DFT results

According to PBE, PdNiGe2 [Pmn21] has a D(E) averaged from about 0.4 eV below to about 0.4 eV above EF of 0.319 states/eV per atom.
According to PW91, CoNiSi4 [P4/mmm] has a D(E) averaged from about 0.2 eV below to about 0.2 eV above EF of 0.200 states/eV per atom.
According to PET-OMat-S (machine-learned potential), a neutral C vacancy (site 2 of 3) in Zr4WC5 [R-3m] (30-atom cell, from the pure elements) has an E_f of 1.12 eV.
At the LDA level, tetragonal zirconium dioxide(1 0 0) (8.9 Å thick film) shows a specific surface energy of 1.74 J m⁻². Experimentally, ZrO2 (tetragonal, P42/nmc) has a mean surface energy of 0.9 J/m² (powder, nanostructure, surface enthalpy, nanocrystalline, area from XRD crystallite size, oxide melt solution calorimetry).
At the PBEsol level, Si1 Sn3(11-20) [P3m1] (slab thickness 4.4 Å, H-passivated) shows an ionization energy of 5.34 eV.
According to PBEsol, Sc2GaAl3N6 [Cm] has a longitudinal wave velocity of the polycrystalline aggregate of 8.398 km s⁻¹, a transverse acoustic velocity vT in polycrystalline form of 4.302 km s⁻¹ and a θD^el of 629.4 K.
According to LAK, beta-tin nitride has an electron effective mass of 0.12 m₀.
At the PBE+D3 level, neutral interstitial Cu in Hg1 O2 Zn1 [R3m] (relative to the pure elements, supercell of 28 atoms) (remark: doubtful: it includes the strain energy of another functional's geometry) shows an E_f of 0.94 eV.
At the PBE level, C2 Hf1 Sn1 [Cm] (remark: doubtful) shows an electron effective mass of 2.24 m₀.
According to LDA, a two-dimensional (2D) nanosheet of paralaurionite (HPbOCl) (number of layers: 1) has an electron affinity of 2.98 eV.
According to PBE, anatase titanium dioxide(1 1 0) (6.7 Å thick film) (remark: doubtful: it includes the strain energy of another functional's geometry) has a specific surface energy of 1.20 J m⁻². As measured, TiO2 (anatase, I41/amd) has a mean surface energy of 0.7 J/m².
According to PBE, N2 V1 W1 [Imm2] has a D(E) averaged from about 0.4 eV below to about 0.4 eV above EF of 0.488 states/eV per atom.
According to PBE+D3(BJ), a two-dimensional (2D) nanosheet of tantalum diselenide (TaSe2) [P6_3/mmc] (5-layer-thick film) has a mean distance to the closest neighbouring atom of 2.595 Å, a height difference Δz between the highest and lowest atoms of 28.79 Å and a mean spacing of neighbouring layers of 6.354 Å.
According to PBEsol, a neutral Sb vacancy in RbMnSb [P4/nmm] (under -1.5% of biaxial strain in the (001) plane (on the ordered crystal's own axes), 24-atom cell, from the pure elements) has an E_f of 3.30 eV.
According to LAK, Al1 Ga1 N4 Sc1 Y1 [P2/m] has a calculated band gap Eg of 1.38 eV.
At the LAK level, a substitutional Pd impurity at the Au site (next to 10 Au and 2 Sn) in ζ′-Au5Sn (with 20% palladium) shows a D(E) averaged from about 0.4 eV below to about 0.4 eV above EF of 0.309 states/eV per atom.
According to LDA, a substitutional N impurity at the O site (site 2 of 3) in chromium trioxide (CrO3) [Ama2] (site fraction 1/24) (remark: doubtful: it includes the strain energy of another functional's geometry) has a ΔE_sub of 4.22 eV.
According to rSCAN, As1 S2 Sb2 [C2/m] has a D(E) averaged from about 0.4 eV below to about 0.4 eV above EF of 0.027 states/eV per atom.
According to PBEsol, O4 Ti1 V1(1 0 0) [I-4m2] (7.5 Å thick film) has a D(E) averaged from about 0.2 eV below to about 0.2 eV above EF of 0.400 states/eV per atom, a spin polarization P close to the Fermi level of 66.57 % and a largest local spin magnetic moment μ_spin of 0.975 Bohr magnetons.
At the r2SCAN+D3(BJ) level, Mo2 S3 Se4 Te1 W2 [Pm] shows an average distance between S and its 3 nearest neighbours of 2.406 Å and an average distance between Te and its 3 nearest neighbours of 2.703 Å.
At the MACE-MPA-0 (machine-learned potential) level, the neutral Hf vacancy in C1 Hf1 N1 Zr1 [P3m1] (relative to the pure elements, supercell of 36 atoms) shows an E_f of 5.81 eV.
According to MACE-MPA-0 (machine-learned potential), a substitutional Ir impurity at the Ru site (next to 1 Ge, 6 Ru and 6 Si) in Ge1 Ru4 Si3 [R3] (site fraction 1/16) has a ΔE_sub of 0.00 eV.
According to PBE, a neutral N vacancy (site 2 of 4) in In3GaN4 [P3m1] (32-atom cell) has a mean radial shift ⟨Δr⟩ of the defect's first neighbours (negative if inward) of -0.058 Å and a greatest distance moved by any host atom of 0.074 Å.
According to PBEsol, Ge1 Si3 Ti2 [C2] has a lattice parameter a of 4.821 Å, a b lattice parameter of 8.277 Å, a lattice constant c of 4.918 Å, a ρ_calc of 4.904 g/cm^3, a mean distance to the closest neighbouring atom of 2.549 Å and an interaxial angle β in the conventional cell of 119.3 deg.